DFT results

Task: estimate the r2SCAN meta-GGA result for zirconium disilicide (ZrSi₂) [Cmcm, No. 63] (C49 structure, axes c < a < b, in shear on (010) along [100], other stresses relaxed).
Answer: effective elastic constant of the slowest sound wave at shear strain γ = 17.5% 19.5 GPa

Q: What does r2SCAN meta-GGA give for ZrN [Fm-3m] (under a constant hydrostatic pressure of 8 GPa, in shear on (110) along [1-10], other stresses relaxed, stress and strain counted from the hydrostatic state)?
A: The effective elastic constant of the slowest sound wave at shear strain γ = 10.5% is 85.4 GPa.

Task: estimate the r2SCAN meta-GGA result for niobium disilicide (NbSi₂) [P6₂22, No. 180] (C40 phase, under uniaxial tensile stress along [101̄0]).
Answer: effective elastic modulus of the slowest sound wave at tensile strain ε = 15% 8.6 GPa

Task: estimate the r2SCAN meta-GGA result for RhSi [P213] (B20 structure, in tension along [111], other stresses relaxed).
Answer: effective elastic modulus of the slowest sound wave at tensile strain ε = 12.5% 9.9 GPa

Task: estimate the r2SCAN meta-GGA result for lithium fluoride (LiF) [Fm3̄m, No. 225] ((001)[110] shear loading, all other σ_ij = 0).
Answer: effective elastic constant of the slowest sound wave at shear strain γ = 21% 6.8 GPa

Task: estimate the DFT (PBEsol) result for cobalt (Co) [P6₃/mmc, No. 194] (uniaxial tension along [0001] superimposed on a constant hydrostatic tensile stress of 2 GPa, other stress components relaxed, stress and strain relative to the hydrostatic state).
Answer: effective elastic modulus of the slowest sound wave at tensile strain ε = 7.5% 59.7 GPa and effective elastic modulus of the slowest sound wave at tensile strain ε = 10% 45.9 GPa

Task: estimate the r2SCAN meta-GGA result for nickel monoaluminide (NiAl) [Pm3̄m, No. 221] (tensile axis ∥ [210], all other σ_ij = 0) (remark: past the first instability in r2SCAN).
Answer: effective elastic modulus of the slowest sound wave at tensile strain ε = 30% 2.1 GPa and effective elastic modulus of the slowest sound wave at tensile strain ε = 35% -14.1 GPa

Task: estimate the r2SCAN meta-GGA result for InN [P63mc] (wurtzite structure, in shear on (10-10) along [-12-10], other stresses relaxed).
Answer: effective elastic constant of the slowest sound wave at shear strain γ = 21% 11.7 GPa

Q: What does r2SCAN+rVV10 give for molybdenum disulfide (MoS₂) [P6₃/mmc, No. 194] (2H, relaxed (pure) shear in the (101̄0)[1̄21̄0] system)?
A: The effective elastic constant of the slowest sound wave at shear strain γ = 10.5% is 3.7 GPa and the effective elastic constant of the slowest sound wave at shear strain γ = 14% is 0.5 GPa.

Q: What does r2SCAN meta-GGA give for ScN [Fm-3m] (in shear on (111) along [11-2], other stresses relaxed)?
A: The effective elastic constant of the slowest sound wave at shear strain γ = 7% is 116.2 GPa.

Task: estimate the r2SCAN meta-GGA result for titanium nitride (TiN) [Fm3̄m, No. 225] (tensile axis ∥ [221], all other σ_ij = 0) (remark: past the first instability in r2SCAN).
Answer: effective elastic modulus of the slowest sound wave at tensile strain ε = 12.5% 75.2 GPa

Task: estimate the r2SCAN meta-GGA result for cadmium selenide (CdSe) [P6₃mc, No. 186] (B4 structure, fully relaxed (pure) shear in the (0001)[21̄1̄0] system).
Answer: effective elastic constant of the slowest sound wave at shear strain γ = 24.5% 3.0 GPa